Simulation summary

a C DB backed by three Si atoms near the interface of SiO2 with the polar faces of 4H-SiC, interface model 4 (0.8 Å into the 4H-SiC from interface 2, the C face, (000-1), of 4H-SiC against SiO2, total charge 0, reaction: C• + H2 → C-H + H) was studied in LC-ωPBE (remark: one path at one site in one model; the same calculation in HSE06 missed its lab check), where its forward barrier equals 0.64 eV, its reverse barrier equals 0.76 eV and its reaction energy (final less initial state) equals -0.12 eV.